Within DFT (r2SCAN), hexagonal V$_3$Sr$_5$O$_{12}$I [P6$_3$/m] is found to have a hole self-trapping energy of 0.12 eV and a depth of the self-trapped hole's level of 1.55 eV.
Within r2SCAN+rVV10, trigonal AlInTeO$_6$ [P$\bar{3}$1c] is found to have a shear modulus of 96 GPa and a Young's modulus of 245 GPa.
Within PBE0, monoclinic CuPb$_4$RbCs$_2$F$_{12}$ [C2/m] is found to have a calculated least direct gap of 4.68 eV, a calculated band gap with spin-orbit coupling of 4.51 eV, a density of 5.90 g/cm³ and an energy above competing phases of 60 meV/atom.
IrSe2 [P-3m1] was studied in DFT (r2SCAN), where its bulk modulus equals 62 GPa.